Calculated properties

Within PBE0-D3(BJ)/SMD//B3LYP-D4 with 12 explicit outer waters, the conversion of [Pt(NH3)(OH)4(H2O)] to [Pt(NH3)2(OH)4] in water with uptake of NH3 and release of H2O (remark: not checked against measurements, and ωB97M-V/SMD's mean absolute error on binding constants is 2.5 log units) is found to have a decimal logarithm of the equilibrium constant K at 25 °C of 9.8. the aqueous equilibrium [Hf(OH)6]²⁻ + C4H6O5 ⇌ [Hf(C4H3O5)(OH)3]²⁻ + 3 H2O (ligand, in any protonation state: L-malate) was studied in ωB97M-V/SMD//B3LYP-D4 with 12 explicit outer waters plus a DLPNO-CCSD(T) correction found without them (remark: not checked against measurements, and ωB97M-V/SMD's mean absolute error on binding constants is 2.5 log units; a structure keeps a stray imaginary mode), where its decimal logarithm of the equilibrium constant K at 25 °C equals 14.8. the aqueous equilibrium [WO3(OH)]⁻ + C9H7NO ⇌ [WO2(C9H6NO)(OH)2]⁻ (ligand, in any protonation state: 8-hydroxyquinolinate) was studied in r²SCAN-D4/SMD//B3LYP-D4 with no outer waters (remark: not checked against measurements, and ωB97M-V/SMD's mean absolute error on binding constants is 9.3 log units), where its decimal logarithm of the equilibrium constant K at 25 °C equals 3.9. Within r²SCAN-D4/SMD//B3LYP-D4 with no outer waters, the conversion of [CrO2(OH)2] to [CrO3(H3PO4)] in water with uptake of H3PO4 and release of H2O (ligand, in any protonation state: phosphate) (remark: not checked against measurements, and ωB97M-V/SMD's mean absolute error on binding constants is 9.3 log units) is found to have a decimal logarithm of the equilibrium constant K at 25 °C of -2.3.